Computed values

compound; space group; theory; result
NaMnBi; P4/nmm; r²SCAN; CBM effective mass 1.09 m_0
ThAuSn; P6₃mc, no. 186; r²SCAN; formation enthalpy -0.7 eV atom⁻¹
Li₃YBi₂; P3̄m1, no. 164; r²SCAN+rVV10; "D_calc 6.53 g/cc; energy relative to the most stable decomposition products -18 meV atom⁻¹; atomisation energy per atom 3.19 eV atom⁻¹"
YCuAsI; P-3m1; r²SCAN; static dielectric constant 12
WOBr3; P42nm; r²SCAN; average volume per atom 27 A^3/atom
SrAuN; F4̄3m, no. 216; r²SCAN; average volume per atom 19 A^3/atom
BaCa₃Te₄; P6₃/mmc, no. 194; r²SCAN+rVV10; average volume per atom 34 A^3/atom
Li5Sc2TaO8; C2; r²SCAN; "D_calc 4.66 g/cc; atomisation energy per atom 5.88 eV atom⁻¹"